Calculated properties

r2SCAN+rVV10 run on bare Cu(111), reaction [C6H6N]* + Ru(EtCp)(dmpd) → dmpd* + [C6H6N]Ru(EtCp) (Ru(EtCp)(dmpd) = (2,4-dimethylpentadienyl)(ethylcyclopentadienyl)ruthenium) at a full inhibitor layer of aniline (bound by aniline → C6H6N* + ½ H2; 5.4 per nm²), less one molecule per cell,, 1.48 nm² cell (remark: not checked against measurements; a surface atom is drawn up, over an unknown barrier) finished: net reaction energy with reactants and products at infinite separation = 4.57 eV
optB88-vdW//r2SCAN+rVV10 run on amorphous HfO2 with 6.7 OH per nm², reaction O-H* + Si3H8 → O-SiH(SiH3)2* + H2, 1.19 nm² cell (remark: not checked against measurements; one patch of a glass that a learned potential made) finished: adsorbed-product state energy with respect to the isolated reactants = -1.41 eV, net reaction energy with reactants and products at infinite separation = -1.29 eV, energy cost of desorbing the volatile by-product = 0.12 eV
r2SCAN+rVV10 run on a-Al₂O₃ (7.2 OH/nm²), reaction SiH3Cl → SiH3* + Cl* (with one of the surface's OH pulled off it and onto the Si in the product's settled form, so that the unit has no bond to the surface), 1.11 nm² cell (remark: not checked against measurements; a product has no bond to the surface, and might desorb; one patch of a glass that a learned potential made; the slab has a lower form) finished: annealed-surface reaction energy, separated reactants to adsorbed products = -1.07 eV
r2SCAN+rVV10 run on clean (110) facet of W, reaction MoO2Cl2 → MoO2Cl2* (between the inhibitors) at a full inhibitor layer of butanethiol (bound by BuSH → C4H9S* + ½ H2; 6.1 per nm²), less one molecule per cell,, 1.48 nm² cell (remark: not checked against measurements; the inhibitors move aside, over an unknown barrier; the reference layer relaxed to a lower form) finished: adsorbed-product state energy with respect to the isolated reactants = -4.63 eV
optB88-vdW//r2SCAN+rVV10 run on OH-terminated disordered RuO₂ layer on Ru(0001) at 3.8 OH/nm², modelling native ruthenium oxide, reaction Mo(NMe2)4 → C8H23MoN4* + H* (by C-H scission; Mo(NMe2)4 = tetrakis(dimethylamido)molybdenum), 1.57 nm² cell (remark: not checked against measurements; a structure isn't fully relaxed; its electronic state is in doubt; one patch of a glass that a learned potential made) finished: annealed-surface reaction energy, separated reactants to adsorbed products = -2.97 eV
HSE06-D3(BJ)//r2SCAN+rVV10 run on β-Si3N4(0001) with 6.0 OH and 6.0 NH per nm², carrying the product of O-H* + Ru(EtCp)(NC4H4) → O-Ru(EtCp)* + pyrrole, reaction Ru(EtCp)* + H2 → RuH* + EtCpH, 1.50 nm² cell (remark: not checked against measurements; other bonds change too; the slab has a lower form) finished: adsorbed-product state energy with respect to the isolated reactants = -0.64 eV, net reaction energy with reactants and products at infinite separation = 2.20 eV, energy cost of desorbing the volatile by-product = 2.83 eV
optB88-vdW//r2SCAN+rVV10 run on amorphous SiO2 with 4.1 F per nm², reaction MoOCl4 → MoOCl3* + Cl*, 1.45 nm² cell (remark: not checked against measurements; one patch of a glass that a learned potential made; the slab has a lower form) finished: adsorbed-product state energy with respect to the isolated reactants = -1.03 eV
rev-vdW-DF2//r2SCAN+rVV10 run on pristine cubic TaN(100), distorted, reaction Hf(NO3)4 → HfN4O12* (with its ring open), 1.54 nm² cell (remark: not checked against measurements; a structure isn't fully relaxed; its electronic state is in doubt; the ideal slab's distortion is peculiar to this cell) finished: annealed-surface reaction energy, separated reactants to adsorbed products = -8.48 eV
rev-vdW-DF2//r2SCAN+rVV10 run on TiN(100) (clean surface), reaction MoCl5 → MoCl4* + Cl* at a full inhibitor layer of butanoic acid (bound by nPrCOOH → C4H7O2* + ½ H2; 5.6 per nm²), 1.78 nm² cell (remark: not checked against measurements; a product has no bond to the surface, and might desorb) finished: adsorbed-product state energy with respect to the isolated reactants = 0.73 eV
rev-vdW-DF2//r2SCAN+rVV10 run on clean (0001) facet of Ru, reaction Ru(tmm)(CO)3 → Ru(tmm)(CO)2* + CO* (Ru(tmm)(CO)3 = tricarbonyl(trimethylenemethane)ruthenium) at a full inhibitor layer of (3-aminopropyl)triethoxysilane (bound by APTES → SiC9H22NO3* + ½ H2; 1.3 per nm²), 1.57 nm² cell (remark: not checked against measurements; the inhibitors move aside, over an unknown barrier) finished: adsorbed-product state energy with respect to the isolated reactants = -2.84 eV
optB88-vdW//r2SCAN+rVV10 run on Mo(110) with a (2×1) overlayer of 0.5 ML O in threefold hollow sites, reaction Hf(NMe2)4 → C8H23HfN4* + H* (by C-H scission, on the surface's metal atoms; Hf(NMe2)4 = tetrakis(dimethylamido)hafnium) at a full inhibitor layer of (dimethylamino)trimethylsilane (bound by SiMe3(NMe2) → SiC3H9* + C2H6N*; 1.1 per nm²), 1.82 nm² cell (remark: not checked against measurements; no path to this product was searched; the inhibitors move aside, over an unknown barrier) finished: adsorbed-product state energy with respect to the isolated reactants = -1.62 eV
rev-vdW-DF2//r2SCAN+rVV10 run on hydroxylated monoclinic ZrO2(-111), with 4.5 bridging OH per nm², carrying the product of Ru(chd)(CO)3 → Ru(chd)(CO)2* + CO, reaction Ru(chd)(CO)2* + H2 → RuH(CO)2(chd·H)*, 1.33 nm² cell (remark: not checked against measurements; other bonds change too; the path runs on past a lower product; the reference surface relaxed to a lower form) finished: adsorbed-product state energy with respect to the isolated reactants = 0.67 eV